Calculated properties

At the HSE06 ΔSCF on r²SCAN geometries level, an O atom (neighbours Ga at 1.91 Å (which has 4 O), Zn at 2.04 Å (4 O), In at 2.19 Å (5 O), In at 2.40 Å (4 O); 2.81 Å from the defect) at interstitial H (charge -1; as H on metal; nearest metals In at 1.8 Å, Ga at 2.7 Å, Zn at 2.8 Å, Ga at 3.1 Å and In at 3.3 Å) in amorphous InGaZnO4 of low density (4.75 g/cm³) (remark: not checked against measurements; a learned potential made the glass; usually not the lowest form at this charge; without the cell's charged background, about 0.2 eV higher per unit of positive charge) shows an O 1s binding energy relative to the average for oxygen in the defect-free film of 0.11 eV.